crystal & symmetry & case & functional & remark & result \\
\hline
BaH₂I₂O₇ & C2/c & Br-for-O substitution (Br_O) (site 4 of 4), 1 out of 14 & GGA-PBEsol & doubtful & net spin magnetisation per cell 0.500 μ_B; maximum local spin moment 0.068 μ_B \\
niobium platinum silicide NbPtSi & Pnma & (110) surface plane, 6.6 Å slab & HSE06 & doubtful: it includes the strain energy of another functional's geometry & γ_surf 2.4 J/m2 \\
intermetallic TiPdNi₄ & F4̄3m & neutral Pd antisite on the Ti site (Pd_Ti), vs. pure elements, 24 atoms/cell & HSE06 & doubtful: it includes the strain energy of another functional's geometry & E_f 2.7 eV \\
hafnium gallium carbide Hf₂GaC & R3m & neutral Hf antisite on the Ga site (Hf_Ga), supercell of 28 atoms & r²SCAN & - & density of states N(E) averaged over approximately E_F ± 0.4 eV 0.435 states/eV per atom \\
Fe2Te & P-3m1 & - & r2SCAN+SOC & - & net magnetization 1.7 μB/atom \\
magnesium zinc oxide Mg₃Zn₄O₇ & C2 & Cl-for-O substitution (Cl_O) (site 3 of 4), 1 out of 14 & HSE06 & - & calculated max. energy gap near E_F 3.163 eV; calculated ε(lowest unoccupied) − ε(highest occupied) 0.000 eV \\
AgOSeY & R3̄m & (112̄0) surface plane, 9.9 Å slab & HISS & doubtful: it includes the strain energy of another functional's geometry & γ_surf 0.5 J/m2 \\
MgSc2Zn & P4/mmm & - & optPBE-vdW & - & density of states N(E) averaged over approximately E_F ± 0.4 eV 0.982 states/eV per atom \\
strontium chromium nickel phosphide SrCrNiP₂ & I4̄m2 & (100) surface plane, 7.6 Å slab & r²SCAN & doubtful & γ_surf 1.5 J/m2 \\
cadmium manganese bromide CdMn₂Br₆ & - & S-for-Br substitution (S_Br) in a sheet, 1 out of 24 & GAM & - & ionisation energy 6.1 eV \\
intermetallic TaNb₂W₃ & P4/mmm & (101) surface plane, 12.2 Å slab & GGA-PBEsol & - & E_vac − E_F 3.9 eV \\
Ag2Cu4Al & R3m & (11-20) surface, 5.5 Å film & optB88-vdW & - & E_vac − E_F 4.1 eV \\
CaFeO₅Sb & C2/c & Ni-for-Fe substitution (Ni_Fe), 1 out of 4 & r²SCAN & - & net spin magnetisation per cell 2 μ_B; maximum local spin moment 3.837 μ_B \\
CSb₂Sc₂Y₂ & I4/mmm & - & GGA-PBEsol & - & density of states N(E) averaged over approximately E_F ± 0.4 eV 0.701 states/eV per atom \\
NbS₃Se₃Ta₃ & Pm & - & PET-OMat-S (machine-learned potential) & - & ΔH_f -0.9 eV atom⁻¹ \\
magnesium hafnium titanium nitride Mg₃HfTi₂N₆ & C2/m & (010) surface plane, 13.8 Å slab & HSE06 & - & CBM depth below vacuum 3.3 eV \\
intermetallic Co₂Pd₇Ni₅ & P3m1 & Ag-for-Ni substitution (Ag_Ni) (site 5 of 5), Ag doping level: 6.67% & GGA-PBEsol & - & density of states N(E) averaged over approximately E_F ± 0.4 eV 1.398 states/eV per atom; near-E_F spin polarization -59.46 %; net spin magnetisation per cell 27.5 μ_B; maximum local spin moment 2.016 μ_B \\
HfSeTe₃Zr & Cm & two-dimensional structure, 2-layer & LDA & - & calculated bandgap 0.0 eV \\
intermetallic Ba₃PtPd₄Au₄ & P2 & - & GGA-PBEsol & - & ΔH_f -0.6 eV atom⁻¹ \\
intermetallic Nb₄WMo₅ & P4/mmm & neutral Nb antisite on the W site (Nb_W), vs. pure elements, 40 atoms/cell & r2SCAN+SOC & doubtful: it includes the strain energy of another functional's geometry & E_f -0.2 eV \\
intermetallic In₆GaBi & P4/mmm & Mg-for-In substitution (Mg_In) (next to 4 Ga and 8 In), 1 out of 24 & PET-MAD-S 1.6 (machine-learned potential) & - & substitution energy E_sub -0.3 eV \\
Ge₃Si₄Sn & Amm2 & neutral Si monovacancy (V_Si) (next to 4 Si), supercell of 32 atoms & HSE06 & - & calculated ε(lowest unoccupied) − ε(highest occupied) 0.000 eV \\
Ca3Au8Si3 & P-1 & neutral Si-on-Au antisite (site 4 of 4), 28-atom cell & mTASK & - & density of states N(E) averaged over approximately E_F ± 0.4 eV 0.294 states/eV per atom \\
IrSbTe & P2₁3 & (001) surface plane, 6.4 Å slab & HSE06 & - & CBM depth below vacuum 4.3 eV \\
Al₅P₃Sb₂ & Imm2 & - & PET-OMat-S (machine-learned potential) & - & shear modulus (VRH average) 37.82 GPa; modulus of elasticity (Hill average) 95.12 GPa; Γ-point frequency of the computational cell's topmost phonon branch 419.7 cm^-1; ν (Hill average) 0.258; theoretical Vickers hardness (H_v, empirical model) 5.711 GPa; speed of sound (longitudinal, polycrystalline) 5.978 km s⁻¹ \\
intermetallic TiBi₂ & I4/mcm & (101) surface plane, 8.9 Å slab & MVS & - & density of states N(E) averaged over approximately E_F ± 0.2 eV 0.666 states/eV per atom \\
Mo₂S₇Se₃W₃ & Cm & N-for-S substitution (N_S) (site 5 of 7), 1 out of 14 & optB88-vdW & doubtful: it includes the strain energy of another functional's geometry & substitution energy E_sub 1.5 eV \\
Ti3Fe4P4 & Immm & - & r²SCAN & - & lattice parameter a 3.550 Å; b 6.330 Å; unit-cell parameter c 11.71 Å \\
lanthanum arsenide LaAs₅ & P2₁/m & neutral As monovacancy (V_As) (3-fold site), supercell of 36 atoms & HSE06 & - & calculated ε(lowest unoccupied) − ε(highest occupied) 0.000 eV \\
intermetallic V₃Mo₂ & R3̄m & (112̄0) surface plane, 6.3 Å slab & MS-B86bl & - & calculated bandgap 0.0 eV \\
Ti2RuRhCo2Al2 & P-4m2 & - & SCAN+rVV10 & - & net magnetization 0.1 μB/atom \\
Al₈As₈GaInSb₂ & C2 & - & vdW-DF-cx & - & calculated bandgap 0.9 eV \\